r²SCAN+SOC predicts that SrMg₂H₆ in P4/mmm, #123 has a r2SCAN E_g w/ SOC of 3.27 eV.
r²SCAN+U predicts that K₃Ba₂NpO₆ in C2/m, #12 has a Bader volume averaged over K sites of 20.6 Å^3, a Bader volume averaged over Ba sites of 25.0 Å^3, a Bader volume averaged over Np sites of 15.5 Å^3 and a Bader volume averaged over O sites of 17.2 Å^3.
r²SCAN predicts that PdAl₆ in Cmcm, #63 has an imaginary part of the dielectric constant due to interband transitions at 3 eV of 13 and an imaginary part of the dielectric constant due to interband transitions at 5 eV of 3.9.
r²SCAN gives HgP₂ in P2₁/c, #14 a splitting of the top two valence bands of 0.23 eV.
r²SCAN+U+rVV10 predicts that CsAgNiCl₆ in P312, #149 has a hole effective mass m_h* in the (001) plane of 4.3 m0.
r²SCAN+rVV10 predicts that SrLaCuSe₃ in Pnma, #62 has an energy above the convex hull of 15 meV per atom, a cohesive energy E_c of 4.90 eV atom⁻¹ and a ρ_calc of 5.63 g cm⁻³.
r²SCAN gives LaPd₆In₆ in Immm, #71 a lightness (L*) of 81, a CIE a* of -2, a b* (CIELAB color) of 7 and a CIELAB chroma C* of 7.
r²SCAN gives NbVMo14 in Cmmm a formation energy from the elements of 0.0 eV atom⁻¹.